La₂Sc₃ [R-3m] by DFT-r2SCAN => density of states N(E) averaged over approximately EF ± 0.4 eV 1.321 states/eV per atom